Calculated properties

Q: What does RPBE//rev-vdW-DF2 give for the reaction Ir(EtCp)(chd)* → Ir(chd)* + (EtCp)* on Ir(111) precovered with 7.4 O per nm² (1.61 nm² cell, chd: 1,3-cyclohexadiene) (remark: includes a transfer of charge that depends on the cell, and is probably overstated; an adsorbed state may be short-lived; only an estimate, as no saddle converged; the reactant is unbound in this method, so this means little)?
A: The activation barrier from the adsorbed reactant is 1.75 eV.

Q: What does PBE0-D3(BJ)/SMD//B3LYP-D4 give for Si–O bond cleavage in Si(OH)3-OGe(OH)3 (a cluster model of SiGe oxide) by aqueous H2PO4⁻ (3 additional explicit water molecules, 1 M etchant, associative mechanism) (remark: this method missed its lab check)?
A: The Gibbs energy barrier at 25 °C (largest rise from the reactants or any minimum reached first) is 66.2 kJ/mol and the log10 of the Eyring rate per bond in s⁻¹ (25 °C, 1 mol/L of etchant) is 1.2.

Task: estimate the r2SCAN with a full core hole result for an O atom (neighbours Ga at 1.87 Å (which has 4 O), Zn at 2.06 Å (5 O), In at 2.08 Å (5 O), Zn at 2.31 Å (5 O)) in amorphous 1:1:2 indium-gallium-zinc oxide (quenched structure 8, no defects, broadening of 1 eV, energy axis shifted so the ZnO peak matches experiment) (remark: not checked against measurements; a learned potential made the glass).
Answer: peak cross-section of the O K-edge absorption (1st of 4 peaks) 0.88 Mb, peak cross-section of the O K-edge absorption (2nd of 4 peaks) 0.93 Mb, peak cross-section of the O K-edge absorption (3rd of 4 peaks) 0.50 Mb and peak cross-section of the O K-edge absorption (4th of 4 peaks) 0.35 Mb

Q: What does PBEsol on r2SCAN+rVV10 geometries give for a free-standing (101) film of 8 cation layers cut from polar orthorhombic (Pca21) HfO2 (polar axis c, with 2 × (O replaced by 2 F) on each face per 36 Å² cell) (remark: not checked against measurements; includes the effect of the field from its faces' net charge; the bare film is only metastable; it may have no barrier to the lower form; only metastable)?
A: The energy change from the bare film (per O replaced by 2 F, taking up HF and giving off H2O, negative if favorable) is -2.439 eV.

Q: What does PBEsol on r2SCAN+rVV10 geometries give for rutile TiO2 with 1 Sb for Ti and 1 N for O in 16 formula units (lowest arrangement found, stress-free, space group Fmm2, the ideal rutile cell's axes a ≤ b) (remark: not checked against measurements)?
A: The mean Born effective charge of O along a is -3.05 e, the mean Born effective charge of O along b is -3.05 e, the mean Born effective charge of O along c is -3.68 e, the mean Born effective charge of N along a is -2.72 e, the mean Born effective charge of N along b is -2.72 e and the mean Born effective charge of N along c is -4.55 e.

Task: estimate the RPBE ΔSCF on r2SCAN+rVV10 geometries result for a C atom (bonded to 2 H and 2 C; one of 2 alike) of intact adsorbed BuNH2 on bare TiN (100) substrate (adsorption density 0.86 nm⁻²) (remark: not checked against measurements; the hole is probably overscreened in this small cell).
Answer: core-level C 1s binding-energy shift (relative to C bonded to 2 H and 2 C in gaseous BuNH2, a mean over 2 such atoms, after adding the adsorbate-free surface's work function) -1.39 eV

Task: estimate the HSE06 (partly with r2SCAN force constants) + T-matrix result for a carbon dopant on an arsenic site in zinc-blende indium monoarsenide (F-43m) (net charge -1 e) (remark: not checked against measurements; the defect's scattering is probably a little low; a charged defect's resonance can depend on the cell's size).
Answer: lowest resonant phonon-scattering frequency (sharp or broad, from the scattering phase shifts) 2.4 THz

Q: What does optB88-vdW//rev-vdW-DF2 give for adsorbed N(CH3)3 on θ-CuAl2(101) with mixed Al/Cu termination (remark: the same calculation in rev-vdW-DF2 missed its lab check)?
A: The adsorption energy (negative if bound) is -1.10 eV and the formation energy (against CH4(g), NH3(g) and H2(g)) is 1.51 eV.

Q: What does RPBE on r2SCAN geometries give for vacancy-assisted bismuth migration in tantalum disilicide (P6_222) (Si sublattice, paired with V_Si, rich limits at the elemental references or the onset of spontaneous vacancy formation, other compounds not considered) (remark: the same calculation in r2SCAN missed its lab check; diffusion in real samples may be far faster)?
A: The activation energy of diffusion with equilibrium vacancies (Ta-rich) is 1.61 eV and the activation energy of diffusion with equilibrium vacancies (Si-rich) is 2.28 eV.

Task: estimate the PBEsol ΔSCF on r2SCAN+rVV10 geometries result for a C atom (bonded to 3 H and Si; one of 3 alike) of intact adsorbed SiMe3(OH) on Ru(0001)-p(2×2)-O (θ = 1/4, hcp sites) (adsorption density 0.99 nm⁻²) (remark: its lab check passed, but had no case like this; the hole is probably overscreened in this small cell).
Answer: core-level C 1s binding energy (from the Fermi level, calibrated to one measured line) 283.99 eV

Q: What does r2SCAN-D4/SMD//B3LYP-D4 give for the silicon nitride wet-etch step in which aqueous H3O⁺ breaks the Si-N bond of the model cluster Si(OH)3-NHSiH3 by acid hydrolysis (without additional explicit water molecules, etchant 1 mol L⁻¹, associative route) (remark: this method missed its lab check; no saddle was found, so a constrained structure stands in for it; with so few waters the separated reactants lie too high, so the etchant seems too reactive)?
A: The Gibbs energy of the first transition state relative to the separated reactants (Si-O forms, 25 °C) is -25.7 kJ/mol.

Task: estimate the r2SCAN ΔSCF on HSE06 geometries result for an O atom (bonded to 1 Ga at 1.90 Å, 1 Zn at 1.97 Å and 2 In at 2.15 to 2.25 Å; 3.2 Å from the defect's centre; 7.0 Å into the amorphous InGaZnO4 from the other interface) at an O vacancy with added 2 H (charge +2; 6.8 Å into the amorphous InGaZnO4 from the interface) in a stack of amorphous Al2O3 on an amorphous InGaZnO4 substrate (remark: atoms' shifts narrowly missed their lab check; one small model of the interface; includes a wider rearrangement of the stack; atoms move off their sites).
Answer: core-level O 1s binding-energy shift (relative to the mean line inside the amorphous InGaZnO4 without the defect) 0.55 eV

Task: estimate the HSE06 result for interstitial manganese in Al3InP4 (P-43m) (ordered structure, atoms exchanged with the bulk elements) (remark: a lower state may be missing; a hybrid suits this metal reservoir poorly; not checked against measurements).
Answer: formation energy with Fermi level in mid gap 0.77 eV, most stable charge with Fermi level in mid gap 2 e, formation energy with Fermi level at valence band top (charge +2) -1.63 eV, formation energy with Fermi level at valence band top (charge +1) -0.07 eV and formation energy with Fermi level at valence band top (charge 0) 2.16 eV

Task: estimate the PBE0-D3(BJ) on r2SCAN+rVV10 geometries result for the reaction Si-C + CH3OH → Si-OCH3 + H-C of one molecule with one Si-C bond in a-SiBCN containing 8 at.% H (Si28B24N54C8H10 cell) (single typical site: bond length 1.9 Å, Si under attack with 2 N and 2 C neighbors, departing C with 2 B and 2 Si neighbors and angles to the bond of 95°, 115° and 130°) (remark: barely checked against measurements; the glass is a bond-switching model; other bonds change too; this glass's gap and easiest reactions may be those of defects; probably about 0.2 eV too low, to judge by coupled cluster on molecules; the attacked bond doesn't fully break).
Answer: transition-state energy (relative to the free gas and the empty glass) 3.14 eV

Q: What does r2SCAN molecular dynamics give for one impact of a neutral 25 eV Ne atom on amorphous SiO2 with 1.4 free OH per nm² (incident along the normal, on a line that passes 0.34 Å from O 0.6 Å below the top and 1.46 Å from Si 1.2 Å below the top, slab at 0 K, depths below the host's highest atom, negative above it) (remark: the total energy wasn't well conserved; one trajectory, not a mean; a learned potential made the glass)?
A: The gain in potential energy (at 0.8 fs) is 0.01 eV, the gain in potential energy (at 5.1 fs) is 0.31 eV, the gain in potential energy (at 9.4 fs) is 4.16 eV, the gain in potential energy (at 13.6 fs) is 11.56 eV, the gain in potential energy (at 16.9 fs) is 6.44 eV and the gain in potential energy (at 29.6 fs) is 11.27 eV.

Task: estimate the RPBE//r2SCAN+rVV10 result for the etch step (*N)2SiF2 + HF(g) + H2O(g) → (*N)SiF3 + *NH + H2O(g) (HF breaking the Si-N back bond, with H2O as the proton's relay; once the site has reacted with 1 HF; the site also has a dative bond to *NH2) on (0001) surface of β-Si3N4 terminated by OH (6.0 nm⁻²) and NH (6.0 nm⁻²) (supercell cross-section 1.50 nm²) (remark: r2SCAN+rVV10 missed its lab check on barriers; a lower path may exist; the saddle may be that of another motion; the surface is metastable, as it has a lower form).
Answer: activation barrier (from the adsorbed state) 1.79 eV, transition-state energy (relative to the separated reactants) 0.91 eV, reverse barrier (from the adsorbed products) 0.99 eV and overall barrier (largest rise from any state to a later one, desorption included) 1.79 eV